RhCu$_2$Al$_3$ (Fmm2, no. 42)
functional: r2SCAN
density of states within about 0.2 eV of the Fermi level: 0.349 states/eV per atom

molybdenum ditelluride, sheet
functional: HSE06@PBE
electron affinity: 3.3 eV

TiTaO$_4$ (I-4m2, no. 119)
functional: PBE
formation energy: -2.9 eV per atom

ZrSi$_3$O$_8$ (C2/m, no. 12)
functional: PBE0
calculated band gap: 5.7 eV

Ni$_4$GeSi$_3$ (Pm, no. 6)
functional: PBEsol
remark: doubtful: it includes the strain energy of another functional's geometry
formation energy: -0.5 eV per atom

CdHgS$_2$ (P-4m2, no. 115), (001) in-plane biaxial strain of -0.75%
functional: PBE
lowest optical phonon at the zone centre (negative if imaginary): 34.95 cm⁻¹

K$_2$Zn$_6$O$_7$ (P4$_2$/mnm, no. 136), (001) in-plane biaxial strain of -1.6%
functional: r2SCAN
lattice constant a: 10.67 Å
lattice constant c: 3.383 Å
density: 5.021 g/cm³
mean distance to the nearest neighbour: 2.031 Å
shortest distance from Zn to its first shell of neighbours: 1.868 Å
longest distance from Zn to its first shell of neighbours: 2.011 Å

HfTaNbC$_3$ (P3m1, no. 156)
functional: r2SCAN+rVV10
remark: doubtful: it includes the strain energy of another functional's geometry
formation energy: -0.9 eV per atom

defect chalcopyrite HgAl$_2$S$_4$
functional: r2SCAN
electron effective mass: 0.28 electron masses

barium aluminum tantalate (Fm-3m, no. 225)
functional: vdW-DF-C09
formation energy: -3.5 eV per atom

SiGe (Cm, no. 8), external pressure of 1 GPa
functional: PBE
volume: 23 Å³ per atom

Al$_2$NCl, sheet
functional: HSE06+D3(BJ)
calculated smallest direct gap: 3.542 eV

PbSO4 (Pmn21)
functional: rSCAN
remark: doubtful
hole mass (harmonic mean over directions): 0.807 m_e

HfNbB$_4$ (P6/mmm, no. 191)
functional: PBEsol
bulk modulus: 281 GPa

Na$_2$LiS$_3$ (Amm2, no. 38)
functional: r2SCAN
calculated band gap: 0.9 eV

MgCu2 (Fd-3m), at 5 GPa
functional: EAM (force field)
lowest optical phonon at the zone centre (negative if imaginary): 96.07 cm⁻¹